r2SCAN run on Y2NiIn2Sn4 [Cmmm, orthorhombic] finished: incompressibility = 67 GPa
r2SCAN run on RhZn7 [Fm-3m, cubic] finished: incompressibility = 124 GPa
r2SCAN run on Ag2HgSnTe4 [I-4, tetragonal] finished: incompressibility = 41 GPa
r2SCAN run on Er2CuSe [Cmcm, orthorhombic] finished: incompressibility = 83 GPa
PBEsol run on Mg2CdO3 [P-3m1, trigonal] finished: incompressibility = 151 GPa
r2SCAN run on ordered CdSe0.8S0.2 [P3m1, trigonal] finished: incompressibility = 53 GPa